Computed values

1. surface reaction of adsorbed H2O with adsorbed I, giving adsorbed HI and OH, on the mixed Ni/Si-terminated (010) face of NiSi with axes ordered b < a < c: harmonic transition-state theory on r²SCAN+rVV10//rev-vdW-DF2 (remark: the same calculation in rev-vdW-DF2 missed its lab check on barriers) log10 of the forward reaction rate per site in s⁻¹ at unit coverages and 200 °C 2.9, log10 of the forward reaction rate per site in s⁻¹ at unit coverages and 300 °C 4.6, log10 of the forward reaction rate per site in s⁻¹ at unit coverages and 400 °C 5.9, base-10 logarithm of the per-site reverse rate constant in s⁻¹ at 300 °C and unit coverages 8.5
2. RhCl(CO)2* → Rh(CO)2* + Cl* (MnP-type RhSi(011), b < a < c, Si-terminated, precovered with 12.6 Si nm⁻²), in-plane cell area 1.58 nm²: harmonic transition-state theory on rev-vdW-DF2 (remark: this method missed its lab check on clean surfaces' barriers; the surface itself rearranges; an adsorbed state may be short-lived; it may split as it lands; the saddle has no imaginary mode on a rigid slab; the search may have missed a lower arrangement of the layer; the saddle is mainly another motion than the bond's breaking; may be too fast, as any rise to the separated fragments isn't counted) base-10 logarithm of the forward reaction rate constant in s⁻¹ at 200 °C 10.8, base-10 logarithm of the forward reaction rate constant in s⁻¹ at 300 °C 11.1, base-10 logarithm of the forward reaction rate constant in s⁻¹ at 400 °C 11.3
3. surface reaction MoO(OH)Br2* + H* → MoOBr2* + H2O* on the Si-terminated Mo5Si3(110) surface: harmonic transition-state theory on r²SCAN+rVV10//rev-vdW-DF2 (remark: the same calculation in rev-vdW-DF2 missed its lab check on barriers; only an estimate, as no saddle converged) log10 of the forward reaction rate per site in s⁻¹ at unit coverages and 200 °C -6.0, log10 of the forward reaction rate per site in s⁻¹ at unit coverages and 300 °C -2.5, log10 of the forward reaction rate per site in s⁻¹ at unit coverages and 400 °C 0.0, base-10 logarithm of the per-site reverse rate constant in s⁻¹ at 300 °C and unit coverages 5.5
4. decomposition of Zr(C2H5)Cl3* to ZrCl3* + C2H5* on D0₂₃-structured (I4/mmm) ZrAl3(110) with Al termination: harmonic transition-state theory on r²SCAN+rVV10//rev-vdW-DF2 (remark: the same calculation in rev-vdW-DF2 missed its lab check on barriers) base-10 logarithm of the forward reaction rate constant in s⁻¹ at 200 °C 7.2, base-10 logarithm of the forward reaction rate constant in s⁻¹ at 300 °C 8.4, base-10 logarithm of the forward reaction rate constant in s⁻¹ at 400 °C 9.3, base-10 logarithm of the per-site reverse rate constant in s⁻¹ at 300 °C and unit coverages 11.8
5. splitting of BH2OC(CH3)(CHC(CH3)(O))* on Ni(111) into co-product adsorbates acetylacetonate (acac*) and BH2*, acac: acetylacetonate: harmonic transition-state theory on optB88-vdW//rev-vdW-DF2 (remark: the same calculation in rev-vdW-DF2 missed its lab check on barriers; a lower, chelated state may have been missed) base-10 logarithm of the forward reaction rate constant in s⁻¹ at 200 °C 5.2, base-10 logarithm of the forward reaction rate constant in s⁻¹ at 300 °C 6.6, base-10 logarithm of the forward reaction rate constant in s⁻¹ at 400 °C 7.7
6. dissociation of adsorbed CNH into CN* and H* on Al-terminated Ni2Al3(10-11): harmonic transition-state theory on r²SCAN+rVV10//rev-vdW-DF2 (remark: the same calculation in rev-vdW-DF2 missed its lab check on barriers) base-10 logarithm of the forward reaction rate constant in s⁻¹ at 200 °C -3.6, base-10 logarithm of the forward reaction rate constant in s⁻¹ at 300 °C -0.6, base-10 logarithm of the forward reaction rate constant in s⁻¹ at 400 °C 1.5, base-10 logarithm of the per-site reverse rate constant in s⁻¹ at 300 °C and unit coverages -2.4
7. reaction Ir(cod)(Cp)* → Ir(cyclo[CCH2CH2CHCHCH2CH2CH])(Cp)* + H* on Ir(111) precovered with 5.6 NH per nm², 1.61 nm² cell, cod: 1,5-cyclooctadiene: harmonic transition-state theory on optB88-vdW//rev-vdW-DF2 (remark: the same calculation in rev-vdW-DF2 missed its lab check on clean surfaces' barriers; the layer has a lower arrangement that the search missed; the layer rearranges into a higher form than its reference, and a lower one may exist; the search may have missed a lower arrangement of the layer; may be too fast, as any rise to the separated fragments isn't counted) base-10 logarithm of the forward reaction rate constant in s⁻¹ at 200 °C -0.6, base-10 logarithm of the forward reaction rate constant in s⁻¹ at 300 °C 1.8, base-10 logarithm of the forward reaction rate constant in s⁻¹ at 400 °C 3.5, log10 of the reactive sticking coefficient at 300 °C, neglecting site blocking by the layer -5.8
8. bond scission in SiH3N(CH3)2* to give N(CH3)2* and SiH3* on Si-terminated Mo3Si(110) with a pre-existing Br adlayer of 7.4 atoms per nm², in-plane cell area 1.35 nm²: harmonic transition-state theory on rev-vdW-DF2 (remark: this method missed its lab check on clean surfaces' barriers; may be too fast, as any rise to the separated fragments isn't counted) base-10 logarithm of the forward reaction rate constant in s⁻¹ at 200 °C -24.9, base-10 logarithm of the forward reaction rate constant in s⁻¹ at 300 °C -18.9, base-10 logarithm of the forward reaction rate constant in s⁻¹ at 400 °C -14.8, log10 of the reactive sticking coefficient at 300 °C, neglecting site blocking by the layer -31.8
9. reaction Rh(EtCp)(cod)* + H* → Rh(cod)* + EtCpH* on Rh(211), EtCpH: 1-ethylcyclopentadiene, cod: 1,5-cyclooctadiene: harmonic transition-state theory on rev-vdW-DF2 (remark: this method missed its lab check on barriers; an adsorbate's ring lies on the surface, and has nearly left its metal; the saddle is only one stage's, and another may be higher; a lower path, on which other bonds change too, may exist; the barrier may be far too high, as the path may not begin at the reactant's lowest pose; DFT didn't follow the whole path) log10 of the forward reaction rate per site in s⁻¹ at unit coverages and 200 °C 1.5, log10 of the forward reaction rate per site in s⁻¹ at unit coverages and 300 °C 3.5, log10 of the forward reaction rate per site in s⁻¹ at unit coverages and 400 °C 4.9
10. the reaction RuF5* → RuF4* + F* on Al-terminated RuAl(100) precovered with 11.2 F per nm², 1.07 nm² cell: harmonic transition-state theory on RPBE//rev-vdW-DF2 (remark: the surface itself rearranges; the layer rearranges into a higher form than its reference, and a lower one may exist) base-10 logarithm of the forward reaction rate constant in s⁻¹ at 200 °C 5.8, base-10 logarithm of the forward reaction rate constant in s⁻¹ at 300 °C 7.1, base-10 logarithm of the forward reaction rate constant in s⁻¹ at 400 °C 8.0, base-10 logarithm of the per-site reverse rate constant in s⁻¹ at 300 °C and unit coverages -2.0
11. reaction AlH(iPr-amd)* → AlH* + iPr-amd* on Al-terminated NiAl(100), iPr-amd: N,N'-diisopropylacetamidinate: harmonic transition-state theory on rev-vdW-DF2 (remark: this method missed its lab check on barriers; the barrier may be too low, as DFT didn't follow the whole path) base-10 logarithm of the forward reaction rate constant in s⁻¹ at 200 °C 4.9, base-10 logarithm of the forward reaction rate constant in s⁻¹ at 300 °C 6.6, base-10 logarithm of the forward reaction rate constant in s⁻¹ at 400 °C 7.7, base-10 logarithm of the per-site reverse rate constant in s⁻¹ at 300 °C and unit coverages 2.1
12. reaction Hf(N(CH3)2)(NH3)(Cp)* → Hf(N(CH3)2)(Cp)* + NH3* on Hf/N-terminated HfN(100): harmonic transition-state theory on optB88-vdW//rev-vdW-DF2 (remark: the same calculation in rev-vdW-DF2 missed its lab check on barriers) base-10 logarithm of the forward reaction rate constant in s⁻¹ at 200 °C 11.0, base-10 logarithm of the forward reaction rate constant in s⁻¹ at 300 °C 11.4, base-10 logarithm of the forward reaction rate constant in s⁻¹ at 400 °C 11.7, base-10 logarithm of the per-site reverse rate constant in s⁻¹ at 300 °C and unit coverages 2.2
13. reaction CoCp(CO)2* → CoCp(CO)* + CO* on Si-terminated CoSi2(111) precovered with 8.1 Cl per nm², in-plane cell area 1.49 nm²: harmonic transition-state theory on r²SCAN+rVV10//rev-vdW-DF2 (remark: the same calculation in rev-vdW-DF2 missed its lab check on clean surfaces' barriers; the surface itself rearranges; may be too fast, as any rise to the separated fragments isn't counted) base-10 logarithm of the forward reaction rate constant in s⁻¹ at 200 °C 0.5, base-10 logarithm of the forward reaction rate constant in s⁻¹ at 300 °C 2.8, base-10 logarithm of the forward reaction rate constant in s⁻¹ at 400 °C 4.3, log10 of the reactive sticking coefficient at 300 °C, neglecting site blocking by the layer -9.6
14. RuCl4* → RuCl3* + Cl* on Ru/Si-terminated RuSi(110) (CsCl-type) with 4.1 I per nm² already adsorbed, in-plane cell area 0.97 nm²: harmonic transition-state theory on r²SCAN+rVV10//rev-vdW-DF2 (remark: the same calculation in rev-vdW-DF2 missed its lab check on clean surfaces' barriers; the layer rearranges into a higher form than its reference, and a lower one may exist; an adsorbed state may be short-lived; the saddle has no imaginary mode on a rigid slab; may be too fast, as any rise to the separated fragments isn't counted; may be bound too weakly, as this method favours another spin) base-10 logarithm of the forward reaction rate constant in s⁻¹ at 200 °C 6.2, base-10 logarithm of the forward reaction rate constant in s⁻¹ at 300 °C 7.3, base-10 logarithm of the forward reaction rate constant in s⁻¹ at 400 °C 8.0
15. reaction Ni(CH2CHCH2)(Cp)* → Ni(CH2CHCH2)* + (Cp)* on Ni-terminated δ-Ni2Si(100) (axes b < a < c): harmonic transition-state theory on RPBE//rev-vdW-DF2 (remark: an adsorbate's ring lies on the surface, and has nearly left its metal; the saddle has no imaginary mode on a rigid slab) base-10 logarithm of the forward reaction rate constant in s⁻¹ at 200 °C 11.7, base-10 logarithm of the forward reaction rate constant in s⁻¹ at 300 °C 12.1, base-10 logarithm of the forward reaction rate constant in s⁻¹ at 400 °C 12.3
16. surface dissociation step TiF4* + * → TiF3* + F* on Si/Ti-terminated Ti5Si3(0001): harmonic transition-state theory on optB88-vdW//rev-vdW-DF2 (remark: the same calculation in rev-vdW-DF2 missed its lab check on barriers; the program warned about an electronic state; the saddle has no imaginary mode on a rigid slab) base-10 logarithm of the forward reaction rate constant in s⁻¹ at 200 °C 12.2, base-10 logarithm of the forward reaction rate constant in s⁻¹ at 300 °C 12.3, base-10 logarithm of the forward reaction rate constant in s⁻¹ at 400 °C 12.3, base-10 logarithm of the per-site reverse rate constant in s⁻¹ at 300 °C and unit coverages 2.3
17. reaction AlH3(N(CH3)3)* → AlH3* + N(CH3)3* on Al-terminated Al3Ti(110) precovered with 6.4 I per nm², in-plane cell area 1.4 nm²: harmonic transition-state theory on optB88-vdW//rev-vdW-DF2 (remark: the same calculation in rev-vdW-DF2 missed its lab check on clean surfaces' barriers; an adsorbed state may be short-lived; the layer has a lower arrangement that the search missed; only an estimate, as no saddle converged; may be too fast, as any rise to the separated fragments isn't counted) base-10 logarithm of the forward reaction rate constant in s⁻¹ at 200 °C 4.9, base-10 logarithm of the forward reaction rate constant in s⁻¹ at 300 °C 6.6, base-10 logarithm of the forward reaction rate constant in s⁻¹ at 400 °C 7.8
18. dissociation of MoO(acac)* into Mo(acac)* and O* on Mo(110), acac: acetylacetonate: harmonic transition-state theory on r²SCAN+rVV10//rev-vdW-DF2 (remark: the same calculation in rev-vdW-DF2 missed its lab check on barriers) base-10 logarithm of the forward reaction rate constant in s⁻¹ at 200 °C 2.4, base-10 logarithm of the forward reaction rate constant in s⁻¹ at 300 °C 4.4, base-10 logarithm of the forward reaction rate constant in s⁻¹ at 400 °C 5.7, base-10 logarithm of the per-site reverse rate constant in s⁻¹ at 300 °C and unit coverages 6.8
19. reaction HCl* + O* → OH* + Cl* on Al/Cu-terminated η2-CuAl(001) (axes b < c < a): harmonic transition-state theory on RPBE//rev-vdW-DF2 log10 of the forward reaction rate per site in s⁻¹ at unit coverages and 200 °C 12.1, log10 of the forward reaction rate per site in s⁻¹ at unit coverages and 300 °C 12.2, log10 of the forward reaction rate per site in s⁻¹ at unit coverages and 400 °C 12.4, base-10 logarithm of the per-site reverse rate constant in s⁻¹ at 300 °C and unit coverages -1.0
20. Ni(CO)4* → Ni(CO)3* + CO* on Si-terminated NiSi2(111) with 15.6 preadsorbed Si atoms/nm², in-plane cell area 1.15 nm²: harmonic transition-state theory on RPBE//rev-vdW-DF2 (remark: the reactant is unbound in this method, so this means little) base-10 logarithm of the forward reaction rate constant in s⁻¹ at 200 °C 0.3, base-10 logarithm of the forward reaction rate constant in s⁻¹ at 300 °C 2.3, base-10 logarithm of the forward reaction rate constant in s⁻¹ at 400 °C 3.7
21. reaction cyclo[CH2CH2CHCHCH]* → CpH* + H* on Mo/Si-terminated tetragonal MoSi2(110): harmonic transition-state theory on RPBE//rev-vdW-DF2 base-10 logarithm of the forward reaction rate constant in s⁻¹ at 200 °C 8.1, base-10 logarithm of the forward reaction rate constant in s⁻¹ at 300 °C 8.9, base-10 logarithm of the forward reaction rate constant in s⁻¹ at 400 °C 9.5, base-10 logarithm of the per-site reverse rate constant in s⁻¹ at 300 °C and unit coverages 8.2
22. splitting of surface-bound Rh(CH2CHCH2)(CO)2 into surface-bound Rh(CH2CHCH)(CO)2 and H on the Al/Rh-terminated (110) face of RhAl already carrying 4.0 C2H5 adsorbates per square nanometer, in-plane cell area 1.01 nm²: harmonic transition-state theory on rev-vdW-DF2 (remark: this method missed its lab check on clean surfaces' barriers; the layer rearranges into a higher form than its reference, and a lower one may exist; the barrier may be too high, as the path starts above the reactants' lowest state; may be too fast, as any rise to the separated fragments isn't counted) base-10 logarithm of the forward reaction rate constant in s⁻¹ at 200 °C -0.5, base-10 logarithm of the forward reaction rate constant in s⁻¹ at 300 °C 1.9, base-10 logarithm of the forward reaction rate constant in s⁻¹ at 400 °C 3.5
23. surface reaction Mo(NH2)Br3(ads) + H(ads) → Mo(NH2)Br2(ads) + HBr(ads) on Mo/N-terminated β-Mo2N(001): harmonic transition-state theory on r²SCAN+rVV10//rev-vdW-DF2 (remark: the same calculation in rev-vdW-DF2 missed its lab check on barriers; may include the slab's own magnetism; the path's real top is probably higher; only an estimate, as no saddle converged) log10 of the forward reaction rate per site in s⁻¹ at unit coverages and 200 °C -18.8, log10 of the forward reaction rate per site in s⁻¹ at unit coverages and 300 °C -13.4, log10 of the forward reaction rate per site in s⁻¹ at unit coverages and 400 °C -9.6
24. Al(CH3)F* fragmentation step giving AlF* + CH3* on an Pt(111) slab: harmonic transition-state theory on optB88-vdW//rev-vdW-DF2 (remark: the same calculation in rev-vdW-DF2 missed its lab check on barriers; a bond is so stretched that an adsorbate may be little more than its pieces) base-10 logarithm of the forward reaction rate constant in s⁻¹ at 200 °C 12.5, base-10 logarithm of the forward reaction rate constant in s⁻¹ at 300 °C 12.5, base-10 logarithm of the forward reaction rate constant in s⁻¹ at 400 °C 12.5
25. Ti(CH3)Cl3* + H* → Ti(CH3)Cl2* + HCl* on TiN(100) (N/Ti termination): harmonic transition-state theory on r²SCAN+rVV10//rev-vdW-DF2 (remark: the same calculation in rev-vdW-DF2 missed its lab check on barriers; freeing the products takes more than this barrier; the path's real top is probably higher; only an estimate, as no saddle converged; a reactant or product has no intact minimum) log10 of the forward reaction rate per site in s⁻¹ at unit coverages and 200 °C -11.1, log10 of the forward reaction rate per site in s⁻¹ at unit coverages and 300 °C -6.4, log10 of the forward reaction rate per site in s⁻¹ at unit coverages and 400 °C -3.1
26. reaction Hf(N(CH3)2)2(Cp)* → Hf(N(CH3)2)(Cp)* + N(CH3)2* on Si-terminated HfSi(210) (axes b < c < a): harmonic transition-state theory on rev-vdW-DF2 (remark: this method missed its lab check on barriers) base-10 logarithm of the forward reaction rate constant in s⁻¹ at 200 °C 2.4, base-10 logarithm of the forward reaction rate constant in s⁻¹ at 300 °C 4.4, base-10 logarithm of the forward reaction rate constant in s⁻¹ at 400 °C 5.7, base-10 logarithm of the per-site reverse rate constant in s⁻¹ at 300 °C and unit coverages 5.5
27. transfer of one hydrogen atom from CCHCHCHC* to the surface, leaving CCHCHCC*, on Al/Ir-terminated IrAl(110) at an initial coverage of 15.6 Al* per nm², in-plane cell area 1.02 nm²: harmonic transition-state theory on RPBE//rev-vdW-DF2 (remark: the surface itself rearranges) base-10 logarithm of the forward reaction rate constant in s⁻¹ at 200 °C -7.2, base-10 logarithm of the forward reaction rate constant in s⁻¹ at 300 °C -3.7, base-10 logarithm of the forward reaction rate constant in s⁻¹ at 400 °C -1.1, base-10 logarithm of the per-site reverse rate constant in s⁻¹ at 300 °C and unit coverages 4.0
28. reaction Sc(cyclo[C(CH2)CHCHCHCH])* → Sc* + cyclo[C(CH2)CHCHCHCH]* on Sc/Si-terminated ScSi(010) (axes c < a < b): harmonic transition-state theory on rev-vdW-DF2 (remark: this method missed its lab check on barriers) base-10 logarithm of the forward reaction rate constant in s⁻¹ at 200 °C -3.5, base-10 logarithm of the forward reaction rate constant in s⁻¹ at 300 °C -0.7, base-10 logarithm of the forward reaction rate constant in s⁻¹ at 400 °C 1.3, base-10 logarithm of the per-site reverse rate constant in s⁻¹ at 300 °C and unit coverages 8.1
29. the reaction Ru(CH2CHCHCH2)(CO)3* + O* → Ru(CH2CHCHCH)(CO)3* + OH* on Ru(0001) precovered with 10.1 O per nm², 1.59 nm² cell: harmonic transition-state theory on RPBE//rev-vdW-DF2 (remark: a ligand is bound by another atom than usual; may be too fast, as any rise to the separated fragments isn't counted) log10 of the forward reaction rate per site in s⁻¹ at unit coverages and 200 °C 10.9, log10 of the forward reaction rate per site in s⁻¹ at unit coverages and 300 °C 11.8, log10 of the forward reaction rate per site in s⁻¹ at unit coverages and 400 °C 12.5
30. the reaction CO2* → CO* + O* on Al/Cu-terminated θ-CuAl2(101): harmonic transition-state theory on rev-vdW-DF2 (remark: this method missed its lab check on barriers; the surface itself rearranges) base-10 logarithm of the forward reaction rate constant in s⁻¹ at 200 °C 6.9, base-10 logarithm of the forward reaction rate constant in s⁻¹ at 300 °C 8.1, base-10 logarithm of the forward reaction rate constant in s⁻¹ at 400 °C 8.9, base-10 logarithm of the per-site reverse rate constant in s⁻¹ at 300 °C and unit coverages 0.1, common logarithm of the reaction probability per molecule striking the surface from the gas at 300 °C -2.0
31. the reaction SiHCl3* → SiHCl2* + Cl* on Co/Si-terminated CoSi(100) precovered with 2.6 acac per nm², 1.56 nm² cell, acac: acetylacetonate: harmonic transition-state theory on optB88-vdW//rev-vdW-DF2 (remark: the same calculation in rev-vdW-DF2 missed its lab check on clean surfaces' barriers; a lower path may have been missed; DFT didn't follow the whole path) base-10 logarithm of the forward reaction rate constant in s⁻¹ at 200 °C -0.1, base-10 logarithm of the forward reaction rate constant in s⁻¹ at 300 °C 1.9, base-10 logarithm of the forward reaction rate constant in s⁻¹ at 400 °C 3.3, base-10 logarithm of the per-site reverse rate constant in s⁻¹ at 300 °C and unit coverages -4.5, log10 of the reactive sticking coefficient at 300 °C, neglecting site blocking by the layer -8.4
32. SiH2Cl2* → SiHCl2* + H* step on IrSi(011) with Si termination, axes b < a < c, and 10.2 F per nm² preadsorbed, in-plane cell area 1.57 nm²: harmonic transition-state theory on RPBE//rev-vdW-DF2 (remark: the surface itself rearranges; the layer rearranges into a lower form than its reference; an adsorbed state may be short-lived; it may split as it lands; the layer has a lower arrangement that the search missed; counts from the reactant's rearranged layer; the search may have missed a lower arrangement of the layer; may include a further rebuilding of the surface; the reactant is unbound in this method, so this means little) base-10 logarithm of the forward reaction rate constant in s⁻¹ at 200 °C 5.4, base-10 logarithm of the forward reaction rate constant in s⁻¹ at 300 °C 6.6, base-10 logarithm of the forward reaction rate constant in s⁻¹ at 400 °C 7.4